aqueous conversion of [Cd(C2H7NO)(H2O)4]²⁺ (octahedral, singlet, ligand bound by 1 alcohol OH and 1 amine N, protonated at coordinated alcohol O) to [Cd(C2H7NO)(H2O)5]²⁺ (octahedral, singlet, ligand bound by 1 amine N, protonated at alcohol O), balanced by liquid water; ligand, in any protonation state: ethanolamine by ωB97M-V/SMD//B3LYP-D4 with no outer waters (remark: not checked against measurements) => standard free energy change ΔG° at 25 °C 17.5 kJ mol⁻¹
formation of trigonal-bipyramidal [ZrF$_{2}$(OH)$_{3}$]⁻(aq) from octahedral [ZrF$_{2}$(OH)$_{3}$(H$_{2}$O)]⁻(aq) (both singlets), balanced by liquid water by PBE0-D3(BJ)/SMD//B3LYP-D4 with no outer waters (remark: not checked against measurements) => standard free energy change ΔG° at 25 °C -1.4 kJ mol⁻¹
aqueous conversion of [Hf(SO3)(OH)2(H2O)3] (pentagonal bipyramidal, singlet, ligand bound by 2 O) to [Hf(SO3)(OH)2(H2O)2] (octahedral, singlet, ligand bound by 2 O), balanced by liquid water; ligand, in any protonation state: sulfite by ωB97M-V/SMD//B3LYP-D4 with no outer waters (remark: not checked against measurements) => standard free energy change ΔG° at 25 °C -2.4 kJ mol⁻¹
aqueous conversion of [Ce(C2O4)(H2O)6]²⁺ (square antiprismatic, singlet, ligand bound by 2 carboxyl O) to [Ce(C2HO4)(OH)(H2O)6]²⁺ (dodecahedral, singlet, ligand bound by 1 carboxyl O, protonated at carboxyl O), balanced by liquid water; ligand, in any protonation state: oxalate by ωB97M-V/SMD//B3LYP-D4 with no outer waters (remark: not checked against measurements) => standard free energy change ΔG° at 25 °C 13.5 kJ mol⁻¹
aqueous conversion of [MoO2(C4H3O6)(OH)(H2O)]²⁻ (distorted octahedral, singlet, ligand bound by 1 alcohol O and 1 carboxyl O, protonated at alcohol O) to [MoO2(C4H3O6)(OH)]²⁻ (octahedral, singlet, ligand bound by 1 alcohol O and 2 carboxyl O, protonated at alcohol O), balanced by liquid water; ligand, in any protonation state: L-tartrate by r²SCAN-D4/SMD//B3LYP-D4 with no outer waters (remark: not checked against measurements) => standard free energy change ΔG° at 25 °C -6.8 kJ mol⁻¹
aqueous conversion of [Cu(C6H5N3)(H2O)5]²⁺ (octahedral, doublet, ligand bound by 1 ring N, protonated at ring N) to [Cu(C6H5N3)(H2O)4]²⁺ (square pyramidal, doublet, ligand bound by 1 ring N, protonated at ring N), balanced by liquid water; ligand, in any protonation state: benzotriazole by r²SCAN-D4/SMD//B3LYP-D4 with no outer waters (remark: not checked against measurements; a structure keeps a stray imaginary mode) => standard free energy change ΔG° at 25 °C 6.0 kJ mol⁻¹
aqueous conversion of [NbO(O2)(OH)3(H2O)]²⁻ (pentagonal bipyramidal, singlet, ligand bound by 2 O) to [Nb(O2)(OH)5]²⁻ (pentagonal bipyramidal, singlet, ligand bound by 2 O), balanced by liquid water; ligand, in any protonation state: peroxide by ωB97M-V/SMD//B3LYP-D4 with 12 explicit outer waters and a learned potential's vibrations (remark: not checked against measurements; unsure by about 10 kJ/mol) => standard free energy change ΔG° at 25 °C 10.0 kJ mol⁻¹
aqueous conversion of [AlF3(OH)]⁻ (tetrahedral, singlet) to [AlF3(OH)(H2O)]⁻ (trigonal bipyramidal, singlet), balanced by liquid water by r²SCAN-D4/SMD//B3LYP-D4 with no outer waters (remark: not checked against measurements) => standard free energy change ΔG° at 25 °C 23.2 kJ mol⁻¹